With r2SCAN on r2SCAN+rVV10 geometries, we obtain for a C atom (bonded to 3 H and C; one of 4 alike) of intact adsorbed Hf(NEtMe)4 on hydroxyl-covered monoclinic HfO2(-111) with OH densities of 2.3 nm⁻² (terminal) and 2.3 nm⁻² (bridging) (coverage 0.76 per nm²) a ground-state Bader charge of C of 0.01 e, a QTAIM charge of C in the presence of the core hole, including the hole's charge of -1.09 e, a Bader electrons gained by the adsorbate upon core-hole creation (overestimates the charge transfer) of 0.15 and a max–min spread in initial-state C 1s chemical shifts among like atoms of 0.47 eV. Calculations on In-substituted wurtzite AlN (8.33% cation-site substitution) ((0001) film at 0% biaxial strain, one quasi-random Al44In4N48 cell, lowest unconstrained path found for polarization reversal in 48 formula units) with DFT-PBEsol (remark: not checked against measurements) yield a ΔEsw (switching barrier) of 91.6 meV per formula unit. Calculations on C on O's site next to Ge on Si's site in alpha-quartz SiO2 (P3221) (charge 0, spin 1, about C1 symmetry, nucleus: Si with 3 O at 1.60 to 1.62 Å and 1 C at 1.79 Å, 1.79 Å from the atom with the most spin) with r2SCAN on HSE06 geometries (remark: the isotropic part lacks core polarization) yield a ²⁹Si isotropic hf coupling (Axx + Ayy + Azz)/3 of 28.7 MHz and a ²⁹Si anisotropic hyperfine parameter b (with A∥ = a + 2b) of -1.70 MHz. With LAK on r2SCAN geometries, we obtain for a Ga atom (neighbours O at 1.82, 1.85 and 1.85 Å; H at 1.66 Å; nearest metal Zn at 3.02 Å; 1.66 Å from the defect) at an O vacancy holding two H (charge +2; as one H on metal and a hydroxyl; the missing O was bonded to 1 In, 1 Ga and 1 Zn; nearest metals In at 2.0 Å, Ga at 2.0 Å, Zn at 2.5 Å, Zn at 2.9 Å and Ga at 2.9 Å) in a-InGaZnO4 obtained at a quenching rate of 3 K ps⁻¹ (remark: such values missed their lab check; a learned potential made the glass; the sign means little, as η is near 1) a ⁷¹Ga NMR quadrupolar coupling parameter C_Q of 7.6 MHz and an asymmetry ηQ of the quadrupole coupling tensor of 0.97. Calculations on Al at the (11-21)[1-100] symmetric tilt grain boundary in hcp Ru (one solute atom per 0.84 nm²) with DFT-r2SCAN (remark: not checked against measurements; the host has moments that may be an artifact) yield a segregation energy to the free surface, referenced to a substitutional solute in bulk Ru, most favourable site on either fracture surface (negative favours segregation) of -1.39 eV. With r2SCAN on r2SCAN+rVV10 geometries, we obtain for a Ga atom (bonded to 3 C, and to O of the surface) of intact adsorbed GaEt3 on hydroxylated α-Al2O3(0001), with 15.3 bridging OH per nm² (coverage 0.73 per nm²) a ground-state Bader charge of Ga of 1.30 e, a QTAIM charge of Ga in the presence of the core hole, including the hole's charge of 1.55 e and a Bader electrons gained by the adsorbate upon core-hole creation (overestimates the charge transfer) of 0.14. With rev-vdW-DF2, we obtain for Al/Sc-terminated Al3Sc(111) with adsorbed AlH2I (remark: this method missed its lab check on binding energies; some starts fell apart, so it may be short-lived) a ΔG_ads (harmonic approximation, 200 °C, 10 Pa) of -0.64 eV, a ΔG_ads (harmonic approximation, 300 °C, 10 Pa) of -0.39 eV and a ΔG_ads (harmonic approximation, 400 °C, 10 Pa) of -0.13 eV. With rev-vdW-DF2//r2SCAN+rVV10, we obtain for the reaction Sn(tfac)* + Htfac(g) → Sn(tfac)2* + H* (on O) (tfac = trifluoroacetylacetonate) at a top Sn atom (originally bonded to 5 O) on clean (110) facet of rutile-structured SnO2 (1.29 nm² cell) (remark: not checked against measurements; a state may be metastable; crowded by its periodic images; sensitive to the slab's thickness) a reaction energy ΔE for taking up the ligand of 0.00 eV. Calculations on gaseous Si(O)H2 (name: dihydridooxosilicon) with CCSD(T)//ωB97X-D3(BJ) (remark: not checked against measurements) yield an EA_vert of 0.28 eV, an adiabatic electron affinity (EA_a) of 0.77 eV and an anion vertical electron detachment energy (VEDE) of 1.48 eV. Calculations on a surface Ti atom (bonded to 3 O, and to O of the adsorbate; 0.6 Å above the adsorbate-free surface's top heavy atom) beside reacted O3 (split into O (on Ti) and O2 (on Ti)) on TiN(111) covered by 2/3 ML O + 1/3 ML OH, both on the N sites that continue the bulk lattice (coverage 1.08 per nm²) with r2SCAN ΔSCF on r2SCAN+rVV10 geometries (remark: its lab check passed, but had no case like this; an idealized termination; other products may be lower) yield a Ti 2p3/2 core-level shift with respect to the substrate line of 1.42 eV, a Ti 2p3/2 XPS shift due to initial-state effects, measured from the substrate's own peak of 0.99 eV and a final-state term of ΔEB(Ti 2p3/2) relative to the substrate peak of 0.43 eV. With r2SCAN-D4/SMD//B3LYP-D4, we obtain for the aqueous cleavage of the Si-Ge bond of Si(GeH3)(OH)2-GeH3 (a cluster model of SiGe) by water (helped by NH3) (3 further explicit waters, etchant at 1 mol/L, associative path) (remark: this method missed its lab check) a complexation free energy at 25 °C (reactant complex minus separated reactants) of -1.4 kJ mol⁻¹, a Gibbs free energy at 25 °C of adduct intermediate Int1 referenced to the infinitely separated reactants of 51.7 kJ mol⁻¹, a G(INT2) − G(separated reactants) at 25 °C (bond broken, new group on the center) of -9.5 kJ mol⁻¹, a Gibbs free energy of TS3 (H transfer) relative to the separated reactants at 25 °C of -4.7 kJ mol⁻¹ and a ΔGPC relative to isolated reactants (T = 25 °C) of -86.0 kJ mol⁻¹. With rev-vdW-DF2//r2SCAN+rVV10, we obtain for N2H4(ads) on β-Si3N4(0001), surface termination 6.0 NH2/nm² + 6.0 NH/nm² (coverage 0.67 per nm², intact) (remark: not checked against measurements) an E_slab+ads − E_slab − E_ads,free of -0.36 eV. Calculations on a C atom (bonded to 3 H and O) of intact adsorbed MeOH on bare Si0.5Ge0.5(100) in the p(2×2) buckled-dimer reconstruction (coverage 0.82 per nm²) with r2SCAN on r2SCAN+rVV10 geometries (remark: one random arrangement of the alloy; less sure, as electrons probably drifted into a level that the hole pulls down) yield a QTAIM charge of C in the presence of the core hole, including the hole's charge of -0.68 e and a Bader electrons gained by the adsorbate upon core-hole creation (overestimates the charge transfer) of 0.29. With r2SCAN-D4//ωB97X-D3(BJ), we obtain for the reactant complex (RC) of the silylation RhCl(PF3)2(g) + SiH4(g) → Rh(SiH3)(PF3)2(g) + HCl(g) (singlet) (remark: not checked against measurements) a relative enthalpy ΔH at 298 K (isolated reactants taken as zero) of -83.5 kJ mol⁻¹. With DD-PBE0, we obtain for fluorine substituting for oxygen in amorphous gallium zinc oxide with Ga:Zn = 1:2 (at an O site originally bonded to Ga at 1.86 Å, Ga at 1.87 Å, Zn at 2.00 Å) (remark: a learned potential made the glass; not checked against measurements; one site in one model; includes a lasting rearrangement of the glass) a (+1/−1) defect level below the bottom of the conduction band of 0.10 eV. Calculations on thermal ALD of Mo on Mo(110) from Mo((CH3)3CN)2Cl2, then chd (doses: 10 Pa for 2 s then 100 Pa for 10 s, with 5 s purges, chd: 1,3-cyclohexadiene) with a mean-field microkinetic model on rev-vdW-DF2 (worse than guessing on published processes) (remark: this model missed its lab check; the model has no sink for the precursor's carbon, so any that stays limits growth; no growth of Mo, with solid C favoured; that may be false, as this functional puts deposition too far uphill) yield a net growth per cycle (GPC) of Mo at 100 °C of 0.00 atoms/nm², a net growth per cycle (GPC) of Mo at 200 °C of 0.00 atoms/nm², a net growth per cycle (GPC) of Mo at 300 °C of 0.00 atoms/nm² and a net growth per cycle (GPC) of Mo at 400 °C of 0.00 atoms/nm².